Computed values

| formula | case | method | remark | bond length d(N-H) [Å] | bond length d(N-Si) [Å] | substrate–adsorbate bond distance d(N–Hf) [Å] |
|---|---|---|---|---|---|---|
| amorphous Si3N4 with NH2 and NH surface densities of 4.3 and 4.3 nm⁻², respectively | surface N atom (bonded to 2 H and Si, and to Hf of the adsorbate; 0.1 Å above the adsorbate-free surface's top heavy atom) beside intact adsorbed Hf(OMe)4, areal coverage of 0.86 per square nanometer | r2SCAN+rVV10 | one small patch, and a learned potential made the glass; the surface is metastable, as it has a lower form | 1.02 | 1.77 | 2.51 |